Calculated properties

| Formula | System | Theory | Quadrupole coupling eQVzz/h of ⁴³Ca [MHz] | Field-gradient asymmetry η | Net spin on the atom (in its Voronoi cell) [electrons] | Net s spin on the atom (in its PAW sphere) [electrons] | Net p spin on the atom (in its PAW sphere) [electrons] | Net d spin on the atom (in its PAW sphere) [electrons] |
|---|---|---|---|---|---|---|---|---|
| 2H-AlN | Ca atom occupying an Al lattice site next to a N monovacancy (Ca_Al–V_N), charge -1, spin 1/2, about C1 symmetry, nucleus: Ca with 4 N at 2.20 to 2.95 Å, part of the defect, 2.94 Å from the atom with the most spin | hybrid DFT (HSE06) | 1.44 | 0.22 | 0.138 | 0.003 | 0.005 | 0.067 |